{"formula": "α-cristobalite SiO2(101) slab with 4.9 single Si–OH groups per square nanometer of surface", "case": "reaction O-H* + POCl3 → O-POCl2* + HCl (first ligand exchange), in-plane supercell area of 1.63 nm²", "xc": "transition-state theory on HSE06-D3(BJ)//r2SCAN+rVV10 with a ωB97M-V cluster correction", "remark": "r2SCAN+rVV10 missed its lab check on barriers", "log_10 k(300 °C) for barrier crossing by the adsorbed reactant (k in s⁻¹)": -2.6, "log_10 k(400 °C) for barrier crossing by the adsorbed reactant (k in s⁻¹)": -0.5}